Calculated properties

Formula	Symmetry	Case	Theory	Remark	Result	experimental value
C<sub>2</sub>Cl<sub>4</sub>N<sub>3</sub>P	Cmcm, orthorhombic	-	TASK	doubtful	hole conductivity effective mass (directional harmonic mean) 2.543 mₑ	-
Ga<sub>2</sub>ZnCu<sub>2</sub>S<sub>5</sub>	Cm, monoclinic	-	SG4	-	hole conductivity effective mass (directional harmonic mean) 0.675 mₑ	-
wolframite indium orthotantalate	P2/c, monoclinic	-2% isotropic strain within the (010) plane	DFT-PBEsol	doubtful	hole conductivity effective mass (directional harmonic mean) 2.060 mₑ	-
SiCl<sub>3</sub>	R-3, rhombohedral	-0.8% isotropic strain within the (0001) plane	r2SCAN+rVV10	-	hole conductivity effective mass (directional harmonic mean) 2.572 mₑ	-
C<sub>7</sub>H<sub>4</sub>Cl<sub>2</sub>O	P2<sub>1</sub>, monoclinic	-1.5% isotropic strain within the (001) plane	r2SCAN+D3(BJ)	doubtful	hole conductivity effective mass (directional harmonic mean) 2.415 mₑ	-
SO<sub>2</sub>Cl<sub>2</sub> (sulfuryl dichloride)	Fdd2, orthorhombic	at 1 GPa	r2SCAN+D3(BJ)	doubtful: it relaxed to a cell whose proportions differ from the given one's by over 8%	hole conductivity effective mass (directional harmonic mean) 4.341 mₑ	-
ZnS (zinc monosulfide)	P3m1, trigonal	+2% (10-10) biaxial strain, out-of-plane dimension fixed	DFT-PBEsol	-	hole conductivity effective mass (directional harmonic mean) 0.401 mₑ; ΔE vs. the undeformed cell 7.506 meV/atom; mean biaxial stress (tension positive) 3.405 GPa	unstrained ZnS (phase not stated): hole mass 0.58 m_e
Ag<sub>2</sub>PbGeO<sub>4</sub>	I222, orthorhombic	-	DFT-PBEsol	-	hole conductivity effective mass (directional harmonic mean) 0.853 mₑ	-